DFT results

transition-state theory on optB88-vdW//r2SCAN+rVV10 run on clean W(110), reaction [CH3S]* + MoCl5 → Cl* + [CH3S]MoCl4* at a full inhibitor layer of methanethiol (bound by MeSH → CH3S* + ½ H2; 8.1 per nm²), 10 Pa gas pressure, 1.48 nm² cell (remark: not checked against measurements; a lower path may exist; each molecule is taken to wait as the bound ion; from a constrained structure, not a true saddle; the adsorbed precursor is ionized, so this holds only at about one per cell; with estimated vibrations) finished: Arrhenius activation energy of the reaction from the adsorbed state (400 °C) = 3.03 eV, log10 of the rate constant of the reaction from the adsorbed state in s⁻¹ (400 °C) = -11.3
transition-state theory on optB88-vdW//r2SCAN+rVV10 run on a-Al2O3 with a surface OH coverage of 7.2 per nm², reaction O-H* + HfCl4 → O-HfCl3* + HCl at a full inhibitor layer of ethanol (bound by EtOH + OH* → C2H5O* + H2O; 5.4 per nm²), less one molecule per cell,, 10 Pa gas pressure, 1.11 nm² cell (remark: not checked against measurements; one patch of a glass that a learned potential made; the slab has a lower form; with estimated vibrations) finished: Arrhenius activation energy of the reaction from the adsorbed state (250 °C) = 0.98 eV, log10 of the rate constant of the reaction from the adsorbed state in s⁻¹ (250 °C) = 3.7, log10 of the reverse rate constant in s⁻¹ (250 °C) = 11.9, log10 of the reaction probability per collision (250 °C) = -0.1
transition-state theory on optB88-vdW//r2SCAN+rVV10 run on clean Ru(0001), reaction RuCp2 → C10H9Ru* + H* (by C-H scission; RuCp2 = bis(cyclopentadienyl)ruthenium) at a full inhibitor layer of ethanol (bound by EtOH → C2H5O* + ½ H2; 5.7 per nm²), less one molecule per cell,, 10 Pa gas pressure, 1.57 nm² cell (remark: not checked against measurements; from a constrained structure, not a true saddle; the inhibitors move aside, over an unknown barrier; the top may be a constrained point on the way into the layer; with estimated vibrations) finished: Arrhenius activation energy of the reaction from the adsorbed state (250 °C) = 0.43 eV, log10 of the rate constant of the reaction from the adsorbed state in s⁻¹ (250 °C) = 7.9, log10 of the reverse rate constant in s⁻¹ (250 °C) = 12.7, log10 of the reaction probability per collision (250 °C) = -2.8
transition-state theory on r2SCAN+rVV10 run on clean TiN (100) facet, reaction PhCOOH → C7H5O2* + H* (by O-H scission, with the H going to the surface's N; PhCOOH = benzoic acid), 10 Pa gas pressure, 1.16 nm² cell (remark: this method missed its lab check on sticking probabilities; a structure isn't fully relaxed; the path was followed in a higher electronic state) finished: Arrhenius activation energy of the reaction from the adsorbed state (250 °C) = 0.20 eV, log10 of the prefactor of the reaction from the adsorbed state in s⁻¹ (250 °C) = 12.9, log10 of the rate constant of the reaction from the adsorbed state in s⁻¹ (250 °C) = 11.0, log10 of the reverse rate constant in s⁻¹ (250 °C) = 7.6, log10 of the forward rate per site in s⁻¹, ignoring the reverse reaction (250 °C) = 4.3
transition-state theory on HSE06-D3(BJ)//r2SCAN+rVV10 run on a-SiO2 with a surface OH coverage of 4.1 per nm², reaction OH* + EtOH → OEt* + H2O (EtOH = ethanol), 10 Pa gas pressure, 1.45 nm² cell (remark: r2SCAN+rVV10 missed its lab check on sticking probabilities; a higher saddle may lie on the way; one patch of a glass that a learned potential made; the saddle covers only part of the step; the slab has a lower form) finished: Arrhenius activation energy of the reaction from the adsorbed state (250 °C) = 1.35 eV, log10 of the rate constant of the reaction from the adsorbed state in s⁻¹ (250 °C) = -1.6, log10 of the reverse rate constant in s⁻¹ (250 °C) = 4.5, log10 of the reaction probability per collision (250 °C) = -9.8
transition-state theory on ωB97M-V//r2SCAN+rVV10 run on hydroxylated monoclinic HfO2(-111), with 2.3 terminal OH and 2.3 bridging OH per nm², reaction O-H* + SiMe3(NMe2) → O-SiMe3* + HNMe2 (SiMe3(NMe2) = (dimethylamino)trimethylsilane), 1.31 nm² cell, gas at 10 Pa (remark: r2SCAN+rVV10 missed its lab check on sticking probabilities; the adsorbed and transition states count from slightly different forms of the surface; the reference surface relaxed to a lower form) finished: Arrhenius activation energy of the reaction from the adsorbed state (250 °C) = 0.86 eV, log10 of the rate constant of the reaction from the adsorbed state in s⁻¹ (250 °C) = 4.4
transition-state theory on optB88-vdW//r2SCAN+rVV10 run on clean Mo(110), reaction [C4H9S]* + TaCl5 → Cl* + [C4H9S]TaCl4* at a full inhibitor layer of butanethiol (bound by BuSH → C4H9S* + ½ H2; 5.9 per nm²), less one molecule per cell,, 10 Pa gas pressure, 1.54 nm² cell (remark: not checked against measurements; from a constrained structure, not a true saddle; its electronic state is in doubt; the adsorbed precursor is ionized, so this holds only at about one per cell; the top may be a constrained point on the way into the layer; with estimated vibrations) finished: Arrhenius activation energy of the reaction from the adsorbed state (400 °C) = 1.48 eV, log10 of the rate constant of the reaction from the adsorbed state in s⁻¹ (400 °C) = 1.6
transition-state theory on r2SCAN+rVV10 run on NH2/NH-terminated amorphous Si3N4 (4.3 NH2/nm², 4.3 NH/nm²), reaction N-H* + Ru(EtCp)2 → N-Ru(EtCp)* + EtCpH (Ru(EtCp)2 = bis(ethylcyclopentadienyl)ruthenium) at a full inhibitor layer of dichlorodimethylsilane (bound by SiMe2Cl2 + H* → SiC2H6Cl* + HCl; 2.6 per nm²), 10 Pa gas pressure, 1.16 nm² cell (remark: not checked against measurements; a higher saddle may lie on the way; an unconfirmed saddle; its edge-sharing tetrahedra may be unusually reactive; one patch of a glass that a learned potential made; the slab has a lower form; with estimated vibrations) finished: Arrhenius activation energy of the reaction from the adsorbed state (250 °C) = 4.08 eV, log10 of the prefactor of the reaction from the adsorbed state in s⁻¹ (250 °C) = 12.9, log10 of the rate constant of the reaction from the adsorbed state in s⁻¹ (250 °C) = -26.4, log10 of the reverse rate constant in s⁻¹ (250 °C) = 11.1, log10 of the reaction probability per collision (250 °C) = -37.9
transition-state theory on r2SCAN+rVV10 run on clean Cu(111), reaction CoCp2 → C10H9Co* + H* (by C-H scission; CoCp2 = bis(cyclopentadienyl)cobalt) at a full inhibitor layer of acetylacetone (enol) (bound by Hacac → C5H7O2* + ½ H2; 2.7 per nm²), 10 Pa gas pressure, 1.48 nm² cell (remark: not checked against measurements; the inhibitors move aside, over an unknown barrier; with estimated vibrations) finished: Arrhenius activation energy of the reaction from the adsorbed state (250 °C) = 1.48 eV, log10 of the prefactor of the reaction from the adsorbed state in s⁻¹ (250 °C) = 11.2, log10 of the rate constant of the reaction from the adsorbed state in s⁻¹ (250 °C) = -3.0, log10 of the reverse rate constant in s⁻¹ (250 °C) = 3.6, log10 of the reaction probability per collision (250 °C) = -13.6
transition-state theory on r2SCAN+rVV10 run on Cu2O(100) with 5.6 bridging OH per nm² (a model of copper's native oxide), reaction CoCp(CO)2 → C7H4CoO2* + H* (by C-H scission; CoCp(CO)2 = dicarbonyl(cyclopentadienyl)cobalt), 1.43 nm² cell, gas at 10 Pa (remark: this method missed its lab check on sticking probabilities; with estimated vibrations) finished: Arrhenius activation energy of the reaction from the adsorbed state (250 °C) = 1.21 eV, log10 of the prefactor of the reaction from the adsorbed state in s⁻¹ (250 °C) = 12.4, log10 of the rate constant of the reaction from the adsorbed state in s⁻¹ (250 °C) = 0.8, log10 of the reverse rate constant in s⁻¹ (250 °C) = -1.5, log10 of the forward rate per site in s⁻¹, ignoring the reverse reaction (250 °C) = -5.5